Calculated properties

| crystal | case | functional | remark | result |
|---|---|---|---|---|
| GaAlAs2 (P-4m2) with Zn on 12.5% of the Al sites (1.4×10²¹ cm⁻³) | ordered alloy, periodic array of neutral dopants, at the undoped r2SCAN lattice, no spin-orbit coupling | r²SCAN | the same calculation in HSE06 missed its lab check | calculated energy gap change of the dopant-free host with an equal number of holes in a homogeneous neutralizing background 0.026 eV; blue shift of the absorption edge of the undoped host at the same hole concentration in jellium 0.409 eV; hole optical effective mass (undoped host, same hole concentration, jellium background) 0.514 m_e; unscreened plasma energy E$_{p}$ of the host crystal with the same hole density compensated by jellium instead of dopant ions 1.92 eV |
| F-43m phase of GaP with Si-for-P substitution at 6.25% of the P positions (doping level 1.5×10²¹ cm⁻³) | periodic array of neutral dopants, at the undoped r2SCAN lattice, no spin-orbit coupling | r²SCAN | the same calculation in HSE06 missed its lab check | calculated energy gap change of the dopant-free host with an equal number of holes in a homogeneous neutralizing background 0.047 eV; hole optical effective mass (undoped host, same hole concentration, jellium background) 0.488 m_e; unscreened plasma energy E$_{p}$ of the host crystal with the same hole density compensated by jellium instead of dopant ions 2.09 eV |
| F-43m phase of AlAs with Ge-for-As substitution at 6.25% of the As positions (doping level 1.4×10²¹ cm⁻³) | periodic array of neutral dopants, at the undoped r2SCAN lattice, no spin-orbit coupling | r²SCAN | the same calculation in HSE06 missed its lab check | calculated energy gap change of the dopant-free host with an equal number of holes in a homogeneous neutralizing background 0.049 eV; hole optical effective mass (undoped host, same hole concentration, jellium background) 0.583 m_e; unscreened plasma energy E$_{p}$ of the host crystal with the same hole density compensated by jellium instead of dopant ions 1.80 eV |
| MgZnO$_{2}$(Pmc21):Sb_Zn 6.25%, 1.3×10²¹ cm⁻³ | ordered alloy, periodic array of neutral dopants, at the undoped r2SCAN lattice, site symmetry m, no spin-orbit coupling | HSE06 on r²SCAN geometries | this method missed its lab check; another form is close in energy, and other methods may prefer it | calculated bandgap shift of the undoped host with the same number of added electrons and a uniform compensating background -0.164 eV; optical band gap widening (undoped host, same electron concentration, jellium background) 0.994 eV; optical effective mass for the same electron doping modelled by a uniform neutralising background instead of dopants 0.473 m_e; unscreened ħω_p (undoped host, same electron count, jellium background) 1.96 eV |